BaCaCr2O6 (space group P4/mmm), -3% biaxial strain in the (001) plane / DFT (r2SCAN) (remark: not the ground state) / D(E) averaged from about 0.2 eV below to about 0.2 eV above E_F: 0.520 states/eV per atom / spin polarization around the Fermi energy: 100 %
Sn3SeS5, sheet / DFT (PBEsol) / mean NN distance: 2.582 Å / out-of-plane distance between the outermost atoms: 3.096 Å / unit cell dimension a: 6.357 Å / mean distance d_avg of the 6 nearest atoms from the Sn site: 2.593 Å